Computed values

ScNi2P2 (I4/mmm) by DFT-LDA => D(E) averaged from about 0.2 eV below to about 0.2 eV above EF 0.308 states/eV per atom
VPt2S3Se3 (P3m1) by HSE06 hybrid DFT => D(E) averaged from about 0.2 eV below to about 0.2 eV above EF 0.216 states/eV per atom, spin polarisation in the vicinity of the Fermi level 36.80 %, maximum spin magnetic moment on a single atom 1.823 Bohr magnetons
In5NAs4 (R3m) by r2SCAN meta-GGA => D(E) averaged from about 0.2 eV below to about 0.2 eV above EF 0.071 states/eV per atom
SrAgPdGe2 (I-4m2) by HSE06 hybrid DFT => D(E) averaged from about 0.2 eV below to about 0.2 eV above EF 0.351 states/eV per atom
WVGeSi3 (Amm2) by r2SCAN meta-GGA => D(E) averaged from about 0.2 eV below to about 0.2 eV above EF 0.316 states/eV per atom, direction-averaged Drude plasma frequency 3.785 eV, mean ρ0 × λ over crystal directions 17.15 10⁻¹⁶ Ω m²
Ti3ReNi2 (P4/mmm) by HSE06 hybrid DFT => D(E) averaged from about 0.2 eV below to about 0.2 eV above EF 0.704 states/eV per atom, G_VRH 69.48 GPa, VRH-averaged elastic modulus E 186.3 GPa, C11 330.1 GPa, C12 136.5 GPa, C13 135.6 GPa
Fe3Co4Ge2 (P-3m1) by HISS => D(E) averaged from about 0.2 eV below to about 0.2 eV above EF 0.178 states/eV per atom, spin polarisation in the vicinity of the Fermi level -6.77 %, maximum spin magnetic moment on a single atom 3.400 Bohr magnetons
ordered ZnS0.25Se0.5Te0.25 (Cmmm) by LDA+U => D(E) averaged from about 0.2 eV below to about 0.2 eV above EF 0.281 states/eV per atom
rocksalt scandium monoselenide (Fm-3m) by LDA+SOC => D(E) averaged from about 0.2 eV below to about 0.2 eV above EF 0.639 states/eV per atom, ⟨vF⟩ 6.290 10⁵ m/s
Y3IrNi2Al3 (P-62m), fixed Y3IrPd2Al3 cell by DFT-LDA => D(E) averaged from about 0.2 eV below to about 0.2 eV above EF 0.786 states/eV per atom
W3MoAl2C2 (P3m1), on the lattice of Nb3MoAl2C2 by optB88-vdW => D(E) averaged from about 0.2 eV below to about 0.2 eV above EF 0.684 states/eV per atom
Co2PdNi2 (C2/m) by optB86b-vdW => D(E) averaged from about 0.2 eV below to about 0.2 eV above EF 1.152 states/eV per atom, spin polarisation in the vicinity of the Fermi level -74.74 %, maximum spin magnetic moment on a single atom 1.724 Bohr magnetons